PdIn4 (#125) | PBEsol | electronic density of states near the Fermi level (within about 0.2 eV): 0.387 states/eV per atom
Sr2Ag2Ga (#15), (100) facet, 15.0 Å thin film | r²SCAN (remark: doubtful) | electronic density of states near the Fermi level (within about 0.2 eV): 0.559 states/eV per atom
Co2NiCu2 (#166), (10-11) facet, 6.4 Å thin film | vdW-DF2 | electronic density of states near the Fermi level (within about 0.2 eV): 1.020 states/eV per atom | degree of spin polarisation around EF: -70.37 % | largest local magnetic moment (spin contribution): 1.868 μ_B
BaRh2B2 (#139), (101) facet, 3.7 Å thin film | HISS+SOC (remark: doubtful) | electronic density of states near the Fermi level (within about 0.2 eV): 0.509 states/eV per atom
CoPt2Ni (#139) | HSE06 (remark: doubtful: the cells may be in different spin or electronic states, so their differences needn't come from the stated change) | electronic density of states near the Fermi level (within about 0.2 eV): 0.331 states/eV per atom | degree of spin polarisation around EF: -37.75 % | largest local magnetic moment (spin contribution): 2.422 μ_B
ScTiIr, slab model of the (001) surface, thickness: approx. 8 Å, indexing: ordered cell, substitution: Y for outermost Sc | HSE06 | electronic density of states near the Fermi level (within about 0.2 eV): 0.515 states/eV per atom | degree of spin polarisation around EF: 2.67 % | largest local magnetic moment (spin contribution): 0.599 μ_B
ordered W0.5Mo0.5Ge (#187) | HSE06 | electronic density of states near the Fermi level (within about 0.2 eV): 0.259 states/eV per atom | avg. Fermi velocity vF: 5.415 10⁵ m/s
MgZrRh (#129), (100) facet, 9.7 Å thin film | LDA | electronic density of states near the Fermi level (within about 0.2 eV): 0.641 states/eV per atom
Nb3MoRu2 (Cmmm), (010) surface, 13.4 Å film | PBEsol | electronic density of states near the Fermi level (within about 0.2 eV): 0.802 states/eV per atom
K2AlF6, slab model of the (10-10) surface, thickness: approx. 10 Å, indexing: ordered cell, substitution: Rb for outermost K | TM | electronic density of states near the Fermi level (within about 0.2 eV): 1.497 states/eV per atom
Pd3Ni7 (C2/m) | r²SCAN | electronic density of states near the Fermi level (within about 0.2 eV): 1.203 states/eV per atom | degree of spin polarisation around EF: -78.03 % | largest local magnetic moment (spin contribution): 0.921 μ_B
Ta2Ru3Al (#123), (110) facet, 8.8 Å thin film | PBEsol (remark: doubtful) | electronic density of states near the Fermi level (within about 0.2 eV): 0.485 states/eV per atom
Cr8Ru (#139), (110) facet, 12.1 Å thin film | PBEsol | electronic density of states near the Fermi level (within about 0.2 eV): 1.190 states/eV per atom
MgSc2Fe (#123), (110) facet, 4.4 Å thin film | r²SCAN+SOC | electronic density of states near the Fermi level (within about 0.2 eV): 1.173 states/eV per atom | largest local magnetic moment (spin contribution): 2.444 μ_B | largest single-atom μ_orb (magnitude): 0.039 μ_B
TiNi5 (Cmmm), (010) surface, 10.5 Å film | LDA | electronic density of states near the Fermi level (within about 0.2 eV): 1.183 states/eV per atom
Mg4CuGa (#15), (001) facet, 4.8 Å thin film | LDA | electronic density of states near the Fermi level (within about 0.2 eV): 0.402 states/eV per atom
TiMoCu (#129), (100) facet, 7.8 Å thin film | LDA | electronic density of states near the Fermi level (within about 0.2 eV): 0.984 states/eV per atom
Ti4MnIr, (110) film, about 8 Å thick | r²SCAN (remark: doubtful) | electronic density of states near the Fermi level (within about 0.2 eV): 0.838 states/eV per atom | degree of spin polarisation around EF: -14.60 % | largest local magnetic moment (spin contribution): 2.695 μ_B
Nb2CoAl3 (#194), (10-10) facet, 13.3 Å thin film | r²SCAN | electronic density of states near the Fermi level (within about 0.2 eV): 0.591 states/eV per atom
La2YSb2 (#127) | optPBE-vdW | electronic density of states near the Fermi level (within about 0.2 eV): 1.118 states/eV per atom
Ti3NbFe2 (P4/mmm), (110) surface, 10.4 Å film | PBEsol | electronic density of states near the Fermi level (within about 0.2 eV): 0.824 states/eV per atom
BaSr2Ca4 (#156), (11-20) facet, 10.0 Å thin film | HISS | electronic density of states near the Fermi level (within about 0.2 eV): 1.074 states/eV per atom
fcc zirconium, (110) facet, 11.0 Å thin film | HISS | electronic density of states near the Fermi level (within about 0.2 eV): 0.958 states/eV per atom
Zr3Nb2N5 (#12), (110) facet, 12.0 Å thin film | r²SCAN | electronic density of states near the Fermi level (within about 0.2 eV): 0.324 states/eV per atom
MoSn5 (#140), (100) facet, 7.1 Å thin film | PBEsol (remark: doubtful) | electronic density of states near the Fermi level (within about 0.2 eV): 0.551 states/eV per atom
red copper oxide (Cu2O) (#96), (101) facet, 3.5 Å thin film | PBEsol | electronic density of states near the Fermi level (within about 0.2 eV): 0.718 states/eV per atom
Fe2Al (#139) | r²SCAN | electronic density of states near the Fermi level (within about 0.2 eV): 0.421 states/eV per atom | avg. Fermi velocity vF: 5.614 10⁵ m/s | degree of spin polarisation around EF: -23.27 % | largest local magnetic moment (spin contribution): 2.632 μ_B
BaCo2Ga5 (#71), (010) facet, 13.7 Å thin film | HSE06 | electronic density of states near the Fermi level (within about 0.2 eV): 0.369 states/eV per atom
Ti3MoC3N (#160), (11-20) facet, 4.5 Å thin film | LDA | electronic density of states near the Fermi level (within about 0.2 eV): 0.465 states/eV per atom
CaCu2Si (#166), (10-10) facet, 7.1 Å thin film | PBEsol | electronic density of states near the Fermi level (within about 0.2 eV): 0.317 states/eV per atom
CoPt3 (#47), (110) facet, 4.4 Å thin film | LDA (remark: doubtful) | electronic density of states near the Fermi level (within about 0.2 eV): 1.665 states/eV per atom | degree of spin polarisation around EF: -34.65 %
MgPt5Ag2 (#139), (100) facet, 7.9 Å thin film | r²SCAN | electronic density of states near the Fermi level (within about 0.2 eV): 0.761 states/eV per atom